SrTiO3 (strontium titanate) [Pm-3m, no. 221], cubic perovskite structure, in shear on (110) along [001], other stresses relaxed by r2SCAN (remark: in r2SCAN the structure is unstable, or nearly so, even before it's strained) → distance between the Sr-O neighbours that the load stretches most (at 38.5% shear strain) 3.158 Å, distance between the Sr-O neighbours that the load stretches most (at 42% shear strain) 3.230 Å, distance between the Sr-O neighbours that the load stretches most (at 45.5% shear strain) 3.305 Å, distance between the Sr-O neighbours that the load stretches most (at 49% shear strain) 3.382 Å, distance between the Sr-O neighbours that the load stretches most (at 52.5% shear strain) 3.458 Å